DFT results

Compound  Symmetry  Functional  Reflectance (450 nm) [%]  Reflectance (550 nm) [%]  Reflectance (633 nm) [%]  Reflectance (650 nm) [%]
Rh-Pt-Zn compound Rh₄Pt₃Zn  C2/m, #12  r2SCAN  70  74  78  79
Zr-Ni-Ga compound Zr₆Ni₁₆Ga₇  Fm-3m, #225  r2SCAN  54  56  62  61